crystal	symmetry	system	theory	result
dolomite-type CaSn(BO3)2	-	carriers: electrons	a model fitted to full electron-phonon transport (PBEsol, on bands fitted to HSE06's)	highest direction-averaged electron power factor (PF), modelled by a fit to full matrix elements 2.5 μW/(cm K²)
Sn4OSe3	Pmn2_1	-	r2SCAN+rVV10	largest principal effective mass of holes 7.59 mₑ; energy separation to the next band at the valence band maximum 0.10 eV; minimum interband spacing to the next-higher band over near-edge electron states 0.59 eV; smallest separation ΔE_min to the next band for near-edge hole states 0.03 eV; average in-plane me* 0.64 mₑ